First-principles data

Calculations on La_Ca[0] in Ag4LaCa2Ba (R-3m) (32-atom supercell, referenced to the pure elements) with r2SCAN yield a ΔE_f of 0.2 eV. With LDA, we obtain for Sn2Cu3Ni6Sb (P-3m1) a DOS within ~0.4 eV of E_F of 0.545 states/eV per atom. With r2SCAN+D3(BJ)-ATM, we obtain for Ge substituting for Bi (site 2 of 2) in Sr2Bi2O5 (P21/m) (1 in 8) (remark: doubtful: it includes the strain energy of another functional's geometry) a substitution energy E_sub of -0.5 eV. With HISS, we obtain for a thin (001)-oriented layer of Zn3Cu2Au4 (thickness ≈ 12 Å, indices referred to the ordered cell, Ag substituted for the outermost Au) a DOS within ~0.2 eV of E_F of 0.220 states/eV per atom. Calculations on YPdAuIn (F-43m) with MS-PBEl yield a DOS within ~0.4 eV of E_F of 0.469 states/eV per atom. Calculations on Nb4NiPt3 (Fmm2) with PET-OMat-S (machine-learned potential) yield an arithmetic mean of the Voigt and Reuss shear moduli of 70.36 GPa, a polycrystalline Young's modulus (Hill) of 189.5 GPa, a Γ-point frequency of the computational cell's topmost phonon branch of 235.9 1/cm, an alloy formation enthalpy from the Pmma parent compounds NbPt and NbNi of 7.579 meV per atom, a Poisson's ratio from the Hill-averaged bulk and shear moduli of 0.346 and a longitudinal acoustic velocity (polycrystalline average) of 4.787 km s⁻¹. With HSE06, we obtain for F_i[0] in Ag3SbF12 (P-1) (cell size N_atoms = 32) a theoretical widest gap in the density of states around E_F of 0.655 eV, a theoretical E_LUMO − E_HOMO of 0.655 eV, a total magnetization of the cell of 1 Bohr magnetons and a largest local magnetic moment (spin contribution) of 0.665 Bohr magnetons. With vdW-DF3-opt1, we obtain for NbHfSe2Te2 (Cm) (remark: doubtful: the average over energy may be far from the value at the Fermi level itself, and can even change the other way) a DOS within ~0.4 eV of E_F of 0.514 states/eV per atom.